Simulation summary

Calculations on the Br$_{Sb}$ defect in GaAlSb$_2$ (space group P$\bar{4}$m2, no. 115) (ordered alloy) with r2SCAN+rVV10 with HSE06 band edges (remark: a further charge may be stable) yield a q$_{max}$ (stable charge states) of 2 e and a minimum stable charge q$_{min}$ of 0.00 e.
With r2SCAN ΔSCF on r2SCAN+rVV10 geometries, we obtain for a Si atom (in C3H9O4Si; bonded to 2 O and C, and to O of the surface) of the adsorbed product of the step O-SiMe2(OMe)* + O3 → O-SiMe(OMe)(OOOMe)* (earlier: SiMe2(OMe)2 binds at O-H and loses OMe as MeOH) on (101)-oriented α-cristobalite SiO$_2$ with a single-silanol surface concentration of 4.9 × 10¹⁴ cm⁻² (surface coverage 0.61 nm⁻²) (remark: its lab check passed, but had no case like this; the product may have lower forms) a Si 2p3/2 core-level binding energy (CLBE, from the surface's pre-adsorption vacuum level, aligned to one measured peak) of 108.12 eV, a Si 2p3/2 BE shift from the substrate signal of -0.52 eV, a Si 2p3/2 CLS in the initial-state approximation, relative to the substrate peak of -0.44 eV and a final-state relaxation term in BE(Si 2p3/2) − BE(substrate Si 2p3/2) of -0.08 eV.
With DFT-PBEsol, we obtain for the [11$\bar{2}$]-oriented open step edge on the (111) face of NiSi$_2$ (CaF2-type, unreconstructed vicinal (375), 9.5 Å wide terraces terminated by a complete Si-Ni-Si trilayer, monolayer-high step, lowest-energy edge (PBEsol, midpoint of the chemical potential range), 1 extra Si per period beyond the bulk and terrace composition, least coordinated atom Si (CN = 5), average for Si sites with CN = 6 within 2.80 Å) an outward displacement from the bulk position normal to the vicinal surface of -0.12 Å and a mean bond strain with respect to the bulk crystal of -1.9 %.
With ωB97X-D3(BJ), we obtain for the transition state of the gas-phase ligand exchange Rh(MeCp)(chd) + Al(CH3)3 → Rh(CH3)(chd) + Al(MeCp)(CH3)2 (singlet path, step 1 of 2; chd: 1,3-cyclohexadiene) an imaginary frequency magnitude of 104 cm^-1 and a net charge of the first reactant fragment from Hirshfeld population analysis of 0.29 e.
Calculations on F$_{O}$–H$_{i}$ in rhombohedral LaAlO$_3$ (space group R$\bar{3}$c, no. 167) (charge 0, C1 symmetry, local vibrational mode: the highest of 3) with PBEsol at r2SCAN's lattice yield a vibrational wavenumber in the harmonic approximation using a cell with 80 sites and a single k point of 1473 cm^-1.
With DFT-r2SCAN, we obtain for N on O's site next to a vacancy of Zn in wurtzite ZnO (space group P63mc) (charge +1, C1 symmetry, local vibrational mode: the highest of 3, mainly a stretch of O-N) (remark: its lab check passed, but had no case like this; the defect's name may not fit its relaxed structure) a harmonic wavenumber shift Δν for ¹⁵N-for-¹⁴N substitution at the defect's nitrogen atom of -25.8 cm^-1 and a ¹⁶O → ¹⁸O isotope shift of the harmonic frequency for an O atom 1.24 Å from the defect N atom of -39.8 cm^-1.
With DFT-HSE06, we obtain for the Sr$_{Hf}$ defect in HfO$_2$ (space group Pca2$_1$, no. 29) (overall spin moment 1 μB when the defect charge is -1, 0 μB when it is -2) (remark: one charge is never the lowest (negative U); from an extrapolated curve; such values missed their lab check) a lattice relaxation energy in charge state -1, starting from the relaxed structure of charge state -2 of 1.23 eV and a HR factor, q = -1, starting at the q = -2 geometry of 36.
With optB88-vdW//rev-vdW-DF2, we obtain for surface-bound NiI on aluminum-terminated Ni$_2$Al$_3$(10$\bar{1}$1) (remark: the same calculation in rev-vdW-DF2 missed its lab check) a reaction energy of formation from solid nickel, gaseous HI and gaseous H$_2$ of -2.66 eV.
Calculations on the etch step CHF3(g) → CHF2 (on 1 As) + F (on 1 Ga) (CHF3 breaking its C-F bond) on clean (110) facet of GaAs (simulation cell of 1.35 nm²) with RPBE//r2SCAN+rVV10 (remark: not checked against measurements) yield an energy barrier from the adsorbed reactants to the transition state of 1.61 eV, a transition state energy E$_{TS}$ referenced to the free reactants of 1.71 eV, a reverse barrier of 1.77 eV and an overall activation energy (maximum energy increase from any state to any subsequent state) of 1.71 eV.
With LC-ωPBE-D3(BJ)/SMD//B3LYP-D4, we obtain for the reaction of H₂O₂ with AlCl₂(H₂O)–OAl(OH)₂(H₂O) (model compound for Al₂O₃) in water that cleaves the Al–O linkage but not the reagent's O–O bond (1 M etchant, 3 extra explicit solvent waters, competing path to the lowest found, bond from metal to incoming group forms first) (remark: this method missed its lab check; the metal has fewer neighbors than in many solids, so may react far more easily than its film; the metal may hold too few waters; ωB97M-V's barriers on metals are below measured ones; forms with a further bridge, which can be much lower, were left out) a Δ‡G at 25 °C (greatest increase from the reactants or any preceding local minimum) of 58.6 kJ mol⁻¹.
Calculations on a vacancy on the Ga site near the interface of HfO$_2$ and GaN (0001) (d = 4.2 Å from interface 2 into GaN, (000$\bar{1}$) N-face of GaN abutting HfO$_2$, NN: 4 N) with HISS (remark: one site in one model; a metastable level in HSE06; the defect moves or rebonds away from this site; the same calculation in HSE06 missed its lab check) yield a (+2/+1) charge transition level above the VBM of GaN of 2.15 eV and a (+1/0) charge transition level above the VBM of GaN of 0.88 eV.
Calculations on adsorbed Rh(cyclo-CCH$_2$CH$_2$CHCHCH$_2$CH$_2$CH) on the (100) facet of rhodium with rev-vdW-DF2 (remark: this method missed its lab check) yield a reaction energy of formation from solid rhodium, gaseous CH$_4$ and gaseous H$_2$ of 6.61 eV.